Simulation summary

According to r2SCAN+rVV10, cubic Rb₂SnCl₆(111) covered by fcc Au(111), lattice match 2 has a shortest nearest-neighbour distance across the interface of 3.26 Å and an interfacial dipole energy of 0.685 eV. According to r2SCAN+rVV10 with HSE06 band edges, HfSe2 on GaS (remark: this method failed a lab check: barrier for holes) has a valence band lineup (bottom layer measured from the top layer) of -0.945 eV.